DFT results

Crystal & Space group & Case & Theory & Remark & Workfunction [eV] & experiment \\
\hline
Sr$_{2}$FeO$_{4}$ & - & thin (001)-oriented layer, thickness: approx. 12 Å, indexing: ordered cell & DFT (PBEsol) & - & 2.6 & - \\
rhombohedral Sb & R-3m & (0001) surface, 14.7 Å film & PBEsol+SOC & doubtful: the k-mesh, or the interpolation on it, may be too coarse & 4.3 & Sb (R-3m): work function = 4.7 eV \\
C & - & 2D sheet & r²SCAN+rVV10 & doubtful & 4.3 & - \\
CrNbC$_{2}$ (11$\bar{2}$0) surface & P$\bar{6}$m2 & film thickness 8.7 Å & DFT (PBE) & doubtful & 3.8 & - \\
RhCuF$_{8}$ (100) surface & Imm2 & film thickness 9.3 Å & DFT (PBEsol) & - & 8.5 & - \\
CoRuAl$_{2}$ (110) surface & P4/mmm & film thickness 10.3 Å & RPBE & - & 4.7 & - \\
γ-TiCu (100) surface & - & film thickness 10.9 Å & PW91 & - & 3.0 & - \\
ordered Ta$_{0.5}$Nb$_{0.5}$Ru (110) surface & P4/mmm & film thickness 8.5 Å & DFT (PBE) & - & 4.3 & - \\